Simulation summary

compound	symmetry	system	functional	result
CrB-type YCo	Cmcm	(010) surface, slab: large	RPBE	RPBE adsorption energy of C 1.73 eV; RPBE adsorption energy of O -1.83 eV; RPBE adsorption energy of C relative to that of O 3.56 eV
MgRh2Ge	Fm-3m, cubic	-	r2SCAN meta-GGA	volume 13.8 Å^3/atom
CdBiAs	P3m1	(01-11) surface	r2SCAN+rVV10	surface energy 0.47 J/m2
SmCrB4	Pbam, orthorhombic	no spin	r2SCAN+rVV10	density 6.77 g/cm^3